TiMo2 [I4/mmm] by PBE => density of states within about 0.2 eV of the Fermi energy 0.808 states/eV per atom, ⟨vF⟩ 4.701 10⁵ m/s
cristobalite-type boron arsenate by PBE0@PBE => calculated minimum direct energy gap 7.970 eV